First-principles data

| formula | space group | system | functional | remark | specific surface energy [J/m^2] |
|---|---|---|---|---|---|
| PbFCl | P63/mmc | (11-20) surface, 8.5 Å film | DFT (LDA) | doubtful: it includes the strain energy of another functional's geometry | 0.49 |
| B20 PtAl | P213 | (001) surface, 4.9 Å film | DFT (r2SCAN) | doubtful: it includes the strain energy of another functional's geometry | 1.54 |
| Al$_{5}$InP$_{3}$As$_{3}$ | #8 | (010) face, 6.0-Å-thick slab | MACE-MPA-0 (machine-learned potential) | - | 0.66 |
| InGaAlAs$_{3}$ | #44 | (100) face, 8.3-Å-thick slab | MACE-MPA-0 (machine-learned potential) | - | 0.52 |